{"formula": "Cl/Si(100)-(2×1) (1 ML, one Cl per dimer atom)", "case": "C atom (bonded to 2 H, and to Cl and Si of the surface) of intact adsorbed CH2, adsorbate coverage of 0.85 per nm²", "xc": "PBEsol ΔSCF on r2SCAN+rVV10 geometries", "remark": "not checked against measurements; at best metastable, as a reacted form is lower; less sure, as electrons probably drifted into a level that the hole pulls down", "ΔBE(C 1s) vs. gas-phase CH4 (reference C bonded to 4 H) [eV]": 0.11}
{"formula": "OH-terminated α-cristobalite SiO2(101) bearing 4.9 single Si–OH groups per square nanometer", "case": "C atom (in C7H9MgO3; bonded to H and 2 C; C-C 1.37 to 1.50 Å) of the adsorbed product of the step O-Mg(EtCp)* + O3 → O-Mg(EtCpO3)* (earlier: Mg(EtCp)2 binds at O-H and loses EtCp as EtCpH), adsorbate coverage of 0.61 per nm²", "xc": "r2SCAN ΔSCF on r2SCAN+rVV10 geometries", "remark": "not checked against measurements; the product may have lower forms", "core-level C 1s binding-energy shift (relative to C bonded to H, 2 C and Mg in gaseous Mg(EtCp)2, C-C 1.42 Å, C-Mg 2.32 Å) [eV]": -0.66, "initial-state part of the C 1s shift (relative to C bonded to H, 2 C and Mg in gaseous Mg(EtCp)2, C-C 1.42 Å, C-Mg 2.32 Å) [eV]": -0.02, "final-state (screening) part of the C 1s shift (relative to C bonded to H, 2 C and Mg in gaseous Mg(EtCp)2, C-C 1.42 Å, C-Mg 2.32 Å) [eV]": -0.64}
{"formula": "hydroxylated (001) face of monoclinic-phase HfO2 bearing 7.6 bridging OH groups per square nanometer", "case": "C atom (bonded to H, O and 2 C) of intact adsorbed iPrOH, adsorbate coverage of 0.95 per nm²", "xc": "HSE06 ΔSCF on r2SCAN+rVV10 geometries", "remark": "not checked against measurements", "C 1s core-level shift (CLS) vs. C bonded to H, O and 2 C in gas-phase iPrOH [eV]": -0.12}
{"formula": "4H-silicon carbide", "sg": "P6_3mc", "case": "vanadium atom occupying a Si lattice site complexed with a Be atom occupying a Si lattice site, 4H polytype, charge -1, on the Si site with 4 C at 1.88 to 1.89 Å and the Si site with 4 C at 1.89 to 1.90 Å, atom: C with 1 V at 1.83 Å, 2 Si at 1.85 to 1.86 Å and 1 Be at 2.05 Å, 1.8 Å from the defect", "xc": "r2SCAN ΔSCF", "remark": "such values missed their lab check", "C 1s XPS chemical shift vs. the equivalent site in the defect-free crystal [eV]": -0.94, "C 1s core-level binding energy shift relative to the average over C sites in the perfect crystal [eV]": -0.97, "initial-state contribution to the C 1s core-level shift relative to the same site in the perfect crystal [eV]": -0.52, "screening contribution to the C 1s binding-energy shift with respect to the corresponding site in the pristine crystal [eV]": -0.42}
{"formula": "clean monoclinic ZrO2(-111) surface", "case": "C atom (bonded to 2 F and 2 C; one of 4 alike) of intact adsorbed octafluorocyclobutane, adsorbate coverage of 0.75 per nm²", "xc": "PBEsol ΔSCF on r2SCAN+rVV10 geometries", "remark": "not checked against measurements", "core-level C 1s binding-energy shift (relative to C bonded to 2 F and 2 C in gaseous C4F8) [eV]": -0.46}
{"formula": "bare W(110)", "case": "C atom (in C2H6N; bonded to 3 H and N; one of 2 alike) of the adsorbed product of the step Ta(NMe2)5 → Ta(NMe2)4* + NMe2*, coverage 0.88 per nm²", "xc": "RPBE ΔSCF on r2SCAN+rVV10 geometries", "remark": "not checked against measurements; the product may have lower forms", "C 1s BE shift (adsorbate-free surface WF added, ref. C bonded to 3 H and N in PDMAT gas) [eV]": -0.38}
{"formula": "pristine β-Si3N4(0001)", "case": "C atom (in C2H5; bonded to 3 H and C) of reacted C2H6 (split into C2H5 (on Si) and H (on N)), adsorbate coverage of 0.67 per nm²", "xc": "r2SCAN ΔSCF on r2SCAN+rVV10 geometries", "remark": "not checked against measurements; the surface is metastable, as it has a lower form; other products may be lower", "chemical shift ΔEb of the carbon 1s binding energy relative to carbon bonded to 3 hydrogen atoms and to carbon in C2H6 vapour [eV]": -0.81, "C 1s chemical shift in the initial-state approximation, referenced to carbon bonded to 3 H and one C in the free C2H6 molecule [eV]": 0.51, "C 1s BE shift due to final-state effects (ref. C bound to 3 H and C in C2H6 vapour) [eV]": -1.32}
{"formula": "clean (0001) surface of ruthenium", "case": "C atom (bonded to H, 2 C and Ru, and to Ru of the surface) of intact adsorbed RuCp2, adsorbate coverage of 0.99 per nm²", "xc": "r2SCAN ΔSCF on r2SCAN+rVV10 geometries", "remark": "not checked against measurements; partly dissociated, with a bond stretched by over 18%", "C 1s core-level shift relative to C bonded to H, 2 C and Ru in gas-phase RuCp2 (adsorbate-free surface's work function added) [eV]": -0.78, "initial-state part of the C 1s shift (relative to C bonded to H, 2 C and Ru in gaseous RuCp2, after adding the adsorbate-free surface's work function) [eV]": 1.90, "final-state (screening) part of the C 1s shift (relative to C bonded to H, 2 C and Ru in gaseous RuCp2, after adding the adsorbate-free surface's work function) [eV]": -2.68}
{"formula": "hydroxylated alpha-phase Al2O3 (0001) with 15.3 × 10¹⁴ bridging OH groups per cm²", "case": "C atom (in C2CoO2; bonded to O and Co; one of 2 alike) of the adsorbed product of the step O-H* + CoCp(CO)2 → O-Co(CO)2* + CpH, adsorbate coverage of 0.73 per nm²", "xc": "PBEsol ΔSCF on r2SCAN+rVV10 geometries", "remark": "not checked against measurements; the product may have lower forms; less sure, as electrons probably drifted into a level that the hole pulls down", "core-level C 1s binding-energy shift (relative to C bonded to O and Co in gaseous CoCp(CO)2) [eV]": -1.57}